Calculated properties

AlCl3 + clean bixbyite In2O3(111) system, coverage 0.56 per nm², intact; HSE06-D3//r2SCAN+rVV10 (remark: not checked against measurements); E(adsorbate/surface) − E(surface) − ½E(Al$_{2}$Cl$_{6}$): -2.80 eV